Computed values

Crystal & Space group & System & Functional & Remark & net spin moment [μB per atom] & observed \\
\hline
nickel & #225 & - & GGA-PBEsol & - & 0.64 & saturation moment per atom 0.606 μB (at absolute zero) \\
MnAs & Pnma & (100) surface, 5.4 Å film & GGA-PBE & - & 1.42 & - \\
iron monoboride & #62 & (001) surface plane, 4.0 Å thick film & LDA & - & 1.00 & - \\
Co & Fm-3m & - & revPBE & - & 1.62 & saturation moment per atom 1.753 μB (fcc, 0 K) \\
TiCrSb2 & #164 & - & GGA-PBEsol & - & 0.48 & - \\
MnIrSi & #62 & (010) surface plane, 3.9 Å thick film & GGA-PBE & - & 1.40 & - \\
Ir2Ni & - & (0001) thin film, around 13 Å thick, {111} surface in the parent cubic setting, substitutional Ru on the outermost Ir sites & LDA (VWN) & doubtful & 0.00 & - \\
HfNbVTiO8 & #47 & - & r²SCAN & - & 0.15 & - \\
Hf2VSe6 & - & 2D slab & GGA-PBE & - & 0.13 & - \\
CrF2 & P21/c & (010) surface, 9.3 Å film & PBEsol+U & - & 1.33 & - \\
ordered TiCl1.5Br1.5 & #8 & 2D slab, layer number N = 1 & PBE+D3(BJ) & - & 0.25 & - \\
Mn2CoNiP2 & Pmn21 & (100) surface, 6.8 Å film & GGA-PBEsol & - & 0.97 & - \\
NiFe & - & (001) thin film, around 8 Å thick, {311} surface in the parent cubic setting, substitutional Mn on the outermost Fe sites & GGA-PBEsol & - & 1.90 & - \\
CoFe & #65 & - & r²SCAN & - & 2.34 & CoFe (Pm-3m): saturation moment per atom 2.4 μB (nearly complete atomic order) \\
tetragonal diiron arsenide & #129 & (100) surface plane, 7.3 Å thick film & r²SCAN & - & 1.88 & - \\
NiAs-type chromium antimonide & - & (10-10) surface plane, 7.0 Å thick film & GGA-PBE & doubtful: a reported test of magnetic order or of stability may not show what is said of it & 1.51 & - \\
Co4Cu & #71 & (001) surface plane, 12.2 Å thick film & GGA-PBE & - & 1.30 & - \\
PtNi2 & #139 & - & GGA-PBE & - & 0.55 & - \\
rock-salt manganese(II) oxide & - & (001) surface plane, 10.8 Å thick film & PBE+U & not the ground state & 2.50 & - \\
MnGeCl6 & #146 & 2D slab, layer number N = 1 & GGA-PBEsol & - & 0.62 & - \\
SrCo2As2 & I4/mmm & - & GGA-PBEsol & - & 0.18 & - \\
Ni2H & #166 & - & LDA & - & 0.10 & - \\
HfVS4 & #10 & 2D slab, layer number N = 1 & LDA & - & 0.14 & - \\
FeCoB & #69 & (110) surface plane, 5.4 Å thick film & GGA-PBE & - & 1.11 & - \\